Computed values

Within r2SCAN meta-GGA, AgNb3O8 (P21/c) is found to have a mh* (∥ a) of 3.9 mₑ and a hole effective mass along b of 5.7 mₑ. KIn2CrCl6 (P21/c) was studied in r²SCAN+U+rVV10, where its effective hole mass along the crystallographic c axis equals 2.0 mₑ, its hole effective mass along b equals 2.8 mₑ and its mh* (⊥ bc plane) equals 3.5 mₑ. Within r2SCAN meta-GGA, Na4Au2BiP (Amm2) is found to have a mh* (∥ a) of 0.14 mₑ, an effective hole mass along the crystallographic c axis of 1.4 mₑ and a hole effective mass along b of 1.6 mₑ. Mg2ZnIrO6 (R3) was studied in r2SCAN meta-GGA, where its mh* (ab plane) equals 4.1 mₑ and its effective hole mass along the crystallographic c axis equals 4.2 mₑ. Within r²SCAN+U, monoclinic LiV2(PO4)3 is found to have a hole effective mass along b of 24 mₑ and a hole mass mh at 13 degrees from [10−1] of 27 mₑ. Within r²SCAN+rVV10, BaSrNBr (R3m) is found to have a mh* (ab plane) of 7.5 mₑ and an effective hole mass along the crystallographic c axis of 47 mₑ. Within r2SCAN meta-GGA, BiScNpO6 (P-31c) is found to have a mh* (ab plane) of 42 mₑ and an effective hole mass along the crystallographic c axis of 14 mₑ. Ba2LaSbO6 (R-3) was studied in r2SCAN meta-GGA, where its mh* (ab plane) equals 4.6 mₑ and its effective hole mass along the crystallographic c axis equals 4.5 mₑ.